| Crystal | Space group | Method | Volume-normalised absorption cross-section of a small spherical particle in water over 400–700 nm [μm²/μm³] | Volume-normalised absorption cross-section of a small spherical particle in water over 700–1350 nm [μm²/μm³] |
|---|---|---|---|---|
| AgAu4ZnAl2 | R-3m | r²SCAN | 12 | 3.2 |
| CaCu3Sn2 | C2/m | r²SCAN | 19 | 6.6 |
| TiTaB | Cmcm | r²SCAN | 12 | 5.8 |
| AuGeTe | P1 | r2SCAN+rVV10 | 11 | 3.0 |
| Sc3FeC4 | Immm | r²SCAN | 15 | 5.6 |
| Ca3Si5 | Fdd2 | r²SCAN | 14 | 6.1 |
| ScGa6 | P4/nbm | r²SCAN | 7.6 | 2.5 |
| SrIrZnSn | R3m | r²SCAN | 27 | 4.8 |